Simulation summary

AMSET without the carriers' screening of phonons (r2SCAN's bands fitted to HSE06's, with spin-orbit coupling) run on cubic CdTe finished: fraction of electron scattering due to polar phonons in the pure crystal at 600 K = 96 %, AMSET peak σS² along the most favourable axis divided by σS² along the least favourable axis at equal n-type doping and 600 K = 1.0, peak n-type thermoelectric power factor S²σ at 600 K along the most favorable axis, from AMSET = 4.4 μW/(cm K²), electrical conductivity at an electron concentration of 10¹⁹ cm⁻³ and 600 K (AMSET) = 271 S/cm, AMSET-calculated mobility at 600 K for an electron concentration of 10¹⁹ cm⁻³ = 169 cm² V⁻¹ s⁻¹
AMSET without the carriers' screening of phonons (r2SCAN's bands fitted to HSE06's, with spin-orbit coupling) run on ordered CdTe0.8S0.2 (R3m) finished: fraction of electron scattering due to polar phonons in the pure crystal at 600 K = 96 %, AMSET peak σS² along the most favourable axis divided by σS² along the least favourable axis at equal n-type doping and 600 K = 1.2, peak n-type thermoelectric power factor S²σ at 600 K along the most favorable axis, from AMSET = 3.4 μW/(cm K²), electrical conductivity at an electron concentration of 10¹⁹ cm⁻³ and 600 K (AMSET) = 142 S/cm, AMSET-calculated mobility at 600 K for an electron concentration of 10¹⁹ cm⁻³ = 89 cm² V⁻¹ s⁻¹
AMSET without the carriers' screening of phonons (r2SCAN's bands fitted to HSE06's, with spin-orbit coupling) run on As2OS2 (P-1) finished: fraction of electron scattering due to polar phonons in the pure crystal at 600 K = 88 %, AMSET peak σS² along the most favourable axis divided by σS² along the least favourable axis at equal n-type doping and 600 K = 541.2, peak n-type thermoelectric power factor S²σ at 600 K along the most favorable axis, from AMSET = 15.9 μW/(cm K²), electrical conductivity at an electron concentration of 10¹⁹ cm⁻³ and 600 K (AMSET) = 11 S/cm, AMSET-calculated mobility at 600 K for an electron concentration of 10¹⁹ cm⁻³ = 7 cm² V⁻¹ s⁻¹
AMSET without the carriers' screening of phonons (r2SCAN's bands fitted to HSE06's, with spin-orbit coupling) run on La2MgNiO6 (R-3) finished: fraction of electron scattering due to polar phonons in the pure crystal at 600 K = 98 %, AMSET peak σS² along the most favourable axis divided by σS² along the least favourable axis at equal n-type doping and 600 K = 1.2, peak n-type thermoelectric power factor S²σ at 600 K along the most favorable axis, from AMSET = 5.4 μW/(cm K²), electrical conductivity at an electron concentration of 10¹⁹ cm⁻³ and 600 K (AMSET) = 5 S/cm, AMSET-calculated mobility at 600 K for an electron concentration of 10¹⁹ cm⁻³ = 3 cm² V⁻¹ s⁻¹
AMSET without the carriers' screening of phonons (r2SCAN's bands fitted to HSE06's, with spin-orbit coupling) run on La3Au3Sb4 (I-43d) finished: fraction of electron scattering due to polar phonons in the pure crystal at 600 K = 97 %, AMSET peak σS² along the most favourable axis divided by σS² along the least favourable axis at equal n-type doping and 600 K = 1.0, peak n-type thermoelectric power factor S²σ at 600 K along the most favorable axis, from AMSET = 68.5 μW/(cm K²), electrical conductivity at an electron concentration of 10¹⁹ cm⁻³ and 600 K (AMSET) = 258 S/cm, AMSET-calculated mobility at 600 K for an electron concentration of 10¹⁹ cm⁻³ = 161 cm² V⁻¹ s⁻¹
AMSET without the carriers' screening of phonons (r2SCAN's bands fitted to HSE06's, with spin-orbit coupling) run on Cu2HgSiSe2S2 (C2) finished: fraction of electron scattering due to polar phonons in the pure crystal at 600 K = 95 %, AMSET peak σS² along the most favourable axis divided by σS² along the least favourable axis at equal n-type doping and 600 K = 1.7, peak n-type thermoelectric power factor S²σ at 600 K along the most favorable axis, from AMSET = 5.9 μW/(cm K²), electrical conductivity at an electron concentration of 10¹⁹ cm⁻³ and 600 K (AMSET) = 144 S/cm, AMSET-calculated mobility at 600 K for an electron concentration of 10¹⁹ cm⁻³ = 90 cm² V⁻¹ s⁻¹
AMSET without the carriers' screening of phonons (r2SCAN's bands fitted to HSE06's, with spin-orbit coupling) run on tetragonal AgGaS2 finished: fraction of electron scattering due to polar phonons in the pure crystal at 600 K = 90 %, AMSET peak σS² along the most favourable axis divided by σS² along the least favourable axis at equal n-type doping and 600 K = 1.0, peak n-type thermoelectric power factor S²σ at 600 K along the most favorable axis, from AMSET = 4.5 μW/(cm K²), electrical conductivity at an electron concentration of 10¹⁹ cm⁻³ and 600 K (AMSET) = 120 S/cm, AMSET-calculated mobility at 600 K for an electron concentration of 10¹⁹ cm⁻³ = 75 cm² V⁻¹ s⁻¹
AMSET without the carriers' screening of phonons (r2SCAN's bands fitted to HSE06's, with spin-orbit coupling) run on Ca3SnSe4 (P4/mmm) finished: fraction of electron scattering due to polar phonons in the pure crystal at 600 K = 97 %, AMSET peak σS² along the most favourable axis divided by σS² along the least favourable axis at equal n-type doping and 600 K = 318.8, peak n-type thermoelectric power factor S²σ at 600 K along the most favorable axis, from AMSET = 9.2 μW/(cm K²), electrical conductivity at an electron concentration of 10¹⁹ cm⁻³ and 600 K (AMSET) = 69 S/cm, AMSET-calculated mobility at 600 K for an electron concentration of 10¹⁹ cm⁻³ = 43 cm² V⁻¹ s⁻¹
AMSET without the carriers' screening of phonons (r2SCAN's bands fitted to HSE06's, with spin-orbit coupling) run on wurtz-stannite Ag2CdSnS4 finished: fraction of electron scattering due to polar phonons in the pure crystal at 600 K = 93 %, AMSET peak σS² along the most favourable axis divided by σS² along the least favourable axis at equal n-type doping and 600 K = 1.1, peak n-type thermoelectric power factor S²σ at 600 K along the most favorable axis, from AMSET = 4.2 μW/(cm K²), electrical conductivity at an electron concentration of 10¹⁹ cm⁻³ and 600 K (AMSET) = 120 S/cm, AMSET-calculated mobility at 600 K for an electron concentration of 10¹⁹ cm⁻³ = 75 cm² V⁻¹ s⁻¹
AMSET without the carriers' screening of phonons (r2SCAN's bands fitted to HSE06's, with spin-orbit coupling) run on SrGeSe2 (Pmc2_1) finished: fraction of electron scattering due to polar phonons in the pure crystal at 600 K = 96 %, AMSET peak σS² along the most favourable axis divided by σS² along the least favourable axis at equal n-type doping and 600 K = 3.6, peak n-type thermoelectric power factor S²σ at 600 K along the most favorable axis, from AMSET = 7.7 μW/(cm K²), electrical conductivity at an electron concentration of 10¹⁹ cm⁻³ and 600 K (AMSET) = 53 S/cm, AMSET-calculated mobility at 600 K for an electron concentration of 10¹⁹ cm⁻³ = 33 cm² V⁻¹ s⁻¹
AMSET without the carriers' screening of phonons (r2SCAN's bands fitted to HSE06's, with spin-orbit coupling) run on CdBeSe2 (Pna2_1) finished: fraction of electron scattering due to polar phonons in the pure crystal at 600 K = 97 %, AMSET peak σS² along the most favourable axis divided by σS² along the least favourable axis at equal n-type doping and 600 K = 1.5, peak n-type thermoelectric power factor S²σ at 600 K along the most favorable axis, from AMSET = 4.2 μW/(cm K²), electrical conductivity at an electron concentration of 10¹⁹ cm⁻³ and 600 K (AMSET) = 97 S/cm, AMSET-calculated mobility at 600 K for an electron concentration of 10¹⁹ cm⁻³ = 60 cm² V⁻¹ s⁻¹
AMSET without the carriers' screening of phonons (r2SCAN's bands fitted to HSE06's, with spin-orbit coupling) run on Cu2HgSiSeS3 (Cm) finished: fraction of electron scattering due to polar phonons in the pure crystal at 600 K = 94 %, AMSET peak σS² along the most favourable axis divided by σS² along the least favourable axis at equal n-type doping and 600 K = 1.7, peak n-type thermoelectric power factor S²σ at 600 K along the most favorable axis, from AMSET = 5.4 μW/(cm K²), electrical conductivity at an electron concentration of 10¹⁹ cm⁻³ and 600 K (AMSET) = 109 S/cm, AMSET-calculated mobility at 600 K for an electron concentration of 10¹⁹ cm⁻³ = 68 cm² V⁻¹ s⁻¹
AMSET without the carriers' screening of phonons (r2SCAN's bands fitted to HSE06's, with spin-orbit coupling) run on Ca2W3O8 (Cm) finished: fraction of electron scattering due to polar phonons in the pure crystal at 600 K = 91 %, AMSET peak σS² along the most favourable axis divided by σS² along the least favourable axis at equal n-type doping and 600 K = 33.5, peak n-type thermoelectric power factor S²σ at 600 K along the most favorable axis, from AMSET = 8.5 μW/(cm K²), electrical conductivity at an electron concentration of 10¹⁹ cm⁻³ and 600 K (AMSET) = 2 S/cm, AMSET-calculated mobility at 600 K for an electron concentration of 10¹⁹ cm⁻³ = 1 cm² V⁻¹ s⁻¹